1. amorphous In-Ga-Zn oxide (In:Ga:Zn = 2:2:1), hydroxyl's H at interstitial H (charge -1; with two electrons trapped on metals): LAK on r2SCAN geometries (remark: such values missed their lab check, which had only other elements; a learned potential made the glass; some sites may ionize in a larger cell; some sites aren't minima in HSE06; some sites include a lasting rearrangement of the glass; most sites are probably less stable than at charge +1) ²H nuclear quadrupole coupling constant C_Q for H on O coordinated to 2 In and 1 Zn (mean absolute value, 5 sites) 0.232 MHz, size of the quadrupole coupling C_Q of ²H (mean over the 6 sites where its O is bonded to 3 In) 0.216 MHz, ²H nuclear quadrupole coupling constant C_Q for H on O coordinated to 1 In and 1 Ga (mean absolute value, 4 sites) 0.248 MHz, size of the quadrupole coupling C_Q of ²H (mean over the 4 sites where its O is bonded to 1 In, 1 Ga and 1 Zn) 0.253 MHz